r²SCAN+SOC predicts that Sc$_4$Zr (I4/m, #87) has a density of states within about 0.2 eV of the Fermi level of 1.374 states/eV per atom.

HSE06 hybrid DFT predicts that the (110) surface of LiGaO2 (I-42d) (9.5 Å film) has a surface energy of 1.34 J/m2.

r²SCAN+SOC predicts that Al replacing Ga in Y$_3$NiIn$_2$Ga$_3$ (P31m, #157) (1 out of 9) (remark: doubtful: it includes the strain energy of another functional's geometry) has a substitution energy of -0.07 eV.

rMS-RPBEl gives a neutral Na-site vacancy (site 2 of 2) in NaBaBO$_3$ (C2/m, #12) (vs. pure elements, 48 atoms/cell) (remark: doubtful: it includes the strain energy of another functional's geometry) a defect formation energy of 3.56 eV.

GAM predicts that the (010) face of CsAu$_2$P (Cmcm, #63) (14.4 Å thick) has an electron affinity of 1.95 eV.

SevenNet-0 (machine-learned potential) gives HgZn3STe3 (Amm2) an energy of formation of -0.43 eV/atom.

HSE06 hybrid DFT gives a neutral Ge vacancy (9-fold site) in Ca3Pt2Ge3 (P21/m) (32-atom cell) a density of states within about 0.4 eV of the Fermi level of 0.396 states/eV per atom.

DFT (PBEsol) gives Hf$_4$Ga$_2$S (P$\bar{1}$, #2) a volume of 18.4 Å³/atom.

HSE06 hybrid DFT gives the (100) face of LaVNiP$_2$ (I$\bar{4}$m2, #119) (5.7 Å thick) (remark: doubtful: it includes the strain energy of another functional's geometry) a surface energy of 1.59 J/m2.

DFT-LDA predicts that Sb replacing Si in Y$_3$Ag$_3$Si$_2$Ge (P31m, #157) (1 out of 6) (remark: doubtful: it includes the strain energy of another functional's geometry) has a substitution energy of -0.09 eV.

HSE06 hybrid DFT gives the (001) face of copper tungstate (CuWO$_4$) (P2$_1$/c, #14) (10.5 Å thick) (remark: not the ground state; doubtful: two programs disagree under PBEsol) a surface energy of 0.32 J/m2.

DFT (PBEsol) predicts that the (100) face of MgAgCu$_2$ (I4/mmm, #139) (3.8 Å thick) has a surface energy of 1.22 J/m2.

r2SCAN meta-GGA gives a neutral Al-on-In antisite (site 2 of 2) in ScIn2AlO6 (R3) (40-atom cell) a mean outward shift of the defect site's first shell of neighbours of -0.176 Å and a largest shift of a host atom of 0.248 Å.

r2SCAN meta-GGA predicts that As substituting for Si (site 2 of 3) in TiNbNi2Si4 (P4mm) (1 in 16) has a density of states within about 0.4 eV of the Fermi level of 0.487 states/eV per atom, a spin polarisation near the Fermi level of -7.79 %, a net spin moment of the cell of 4.63 μB and a largest spin moment on one atom of 0.427 μB.

DFT-LDA gives Zr6CN3 (C2) a density of states within about 0.4 eV of the Fermi level of 0.410 states/eV per atom.

DFT (PBEsol) gives EuRu$_2$Si$_2$ (I4/mmm, #139) a transverse speed of sound in a polycrystal of 3.012 km/s and an elastic Debye temperature of 388.7 K.

r2SCAN meta-GGA gives P replacing Se (site 4 of 4) in Cu$_6$Zn$_3$Sn$_3$S$_8$Se$_4$ (Cm, #8) (with 25% phosphorus) a lattice constant a of 7.781 Å, a lattice constant b of 7.663 Å, a lattice constant c of 17.05 Å, a mean distance from the doped site to its 4 nearest neighbours of 2.319 Å and a change in volume per atom of -1.039 %.

r2SCAN meta-GGA gives the (001) surface of VCu2 (I4/mmm) (11.3 Å film) a mean distance to the nearest neighbour of 2.518 Å, a distance between the film's outermost nuclei of 9.429 Å and a shortest distance between two atoms of 2.518 Å.

rev-vdW-DF2 gives Ag2BiF8 (C2/m) a calculated band gap of 0.00 eV.

HSEsol predicts that the (010) surface of In2Ga2BAs5 (Cm) (7.9 Å film) has an ionization energy of 5.34 eV.

HSE06 hybrid DFT gives Sn replacing As in NaNiAsO$_4$ (R$\bar{3}$, #148) (1 out of 6) a lattice constant a of 5.008 Å, a lattice constant c of 26.43 Å, a mean distance from the doped site to its 4 nearest neighbours of 1.948 Å and a change in volume per atom of 1.342 %.

r²SCAN+D3(BJ) predicts that a neutral Nb-site vacancy in bismuth niobate (BiNbO$_4$) (I4$_1$/a, #88) (24 atoms per supercell) has a net spin moment of the cell of 1 μB and a largest spin moment on one atom of 0.103 μB.

optB86b-vdW gives a two-dimensional crystal of Bi$_3$S$_4$ (R$\bar{3}$m, #166) (2 monolayers) (remark: doubtful) a work function of 4.96 eV.

DFT (PBEsol) gives Bi substituting for Zr in a sheet of HfZrSnSe6 (1 in 4) a substitution energy of 3.56 eV.

r²SCAN+SOC gives Ta$_3$Mo (Immm, #71) a density of states within about 0.2 eV of the Fermi level of 0.882 states/eV per atom and a mean Fermi velocity of 4.689 10⁵ m/s.

PET-OMAD-S (machine-learned potential) gives HfNb$_2$Sn (P2$_1$/m, #11) (remark: doubtful) an energy of formation of -0.23 eV/atom.

DFT (PBEsol) predicts that the (100) surface of CaFeIrP2 (I-4m2) (3.9 Å film) (remark: doubtful: the cells may differ in a second way, such as a distortion that only some of them made, so their differences needn't come from the stated change) has a shortest distance between two atoms of 2.250 Å.

r2SCAN meta-GGA gives a neutral H interstitial in VMn2Al5 (I4/mmm) (32-atom cell) (remark: doubtful) a largest shift of a host atom of 0.125 Å.

HSE06+D3 gives HfS$_2$Cl$_2$ (C2/m, #12) a volume of 23.6 Å³/atom.

PBEsol+SOC predicts that Ir$_4$In$_3$Sn$_3$ (P2/m, #10) (remark: doubtful: it includes the strain energy of another functional's geometry) has an energy of formation of -0.15 eV/atom.

SevenNet-0 (machine-learned potential) gives a neutral Hf antisite on the Si site in HfNi$_9$Si$_2$ (P4/mmm, #123) (vs. pure elements, 48 atoms/cell) a defect formation energy of 0.12 eV.

DFT (PBEsol) gives a neutral As-site vacancy (4-fold site) in Sr$_2$Pd$_4$As$_3$ (C2, #5) (36 atoms per supercell) a density of states within about 0.4 eV of the Fermi level of 0.498 states/eV per atom.